compound, system, theory, remark, stable charge state q for any E_F in the a-InGaZn4O7 gap [e]
indium interstitial close to the amorphous Al2O3/amorphous InGaZn4O7 interface, "4.7 Å into the amorphous InGaZn4O7 from interface 2, bonded to 5 O at charge +3", HISS, one site in one model; shallow levels aren't counted; includes a wider rearrangement of the stack; the defect moves or rebonds away from this site, 3